Calculated properties

r2SCAN on HSE06 geometries run on bixbyite In2O3 [Ia-3], Ge on In's site next to Zn on In's site, charge +1, spin 1/2, on the In site with 6 O at a mean 2.18 Å and the In site with 6 O at a mean 2.19 Å, about C1 symmetry, nucleus: Zn with 5 O at 2.04 to 2.19 Å, part of the defect, 2.19 Å from the atom with the most spin (remark: a lower, rearranged state exists) finished: quadrupole coupling eQVzz/h of ⁶⁷Zn = -11.6 MHz, net spin on the atom (in its Voronoi cell) = 0.030 electrons
DFT-r2SCAN run on Ga-Zn-O in the amorphous phase (Ga:Zn at. ratio 1:5), O atom (bonded to 1 Ga and 3 Zn; 3.52 Å from the defect) at an O vacancy (charge 0; the missing O was bonded to 4 Zn; nearest metals Zn at 1.5 Å, Zn at 1.8 Å, Zn at 1.9 Å, Zn at 2.5 Å and Zn at 3.3 Å) (remark: such values missed their lab check; a learned potential made the glass) finished: quadrupole coupling C_Q of ¹⁷O = 3.12 MHz, field-gradient asymmetry η = 0.69
r2SCAN + T-matrix and Boltzmann transport run on ZnTe [F-43m], Si on Zn's site, neutral, Si relaxed off the site, like an interstitial beside a vacancy, 1e20 defects/cm³ (remark: this method missed its lab check) finished: mean phonon-defect scattering rate from the force-constant change alone (0.5 THz) = 0.19 ns⁻¹, mean phonon-defect scattering rate from the force-constant change alone (1 THz) = 6.7 ns⁻¹, mean phonon-defect scattering rate from the force-constant change alone (1.5 THz) = 55 ns⁻¹, mean phonon-defect scattering rate from the force-constant change alone (2 THz) = 58 ns⁻¹
DFT-HSE06 run on MgZn7Se8 [F-43m], Pt on Zn's site, an ordered alloy, on the 4b site with 4 Se neighbours at a mean 2.47 Å finished: distance from the Pt atom to its nearest neighbour, Se (charge -2) = 2.46 Å, displacement of the Pt atom from the lattice site (charge -2) = 0.76 Å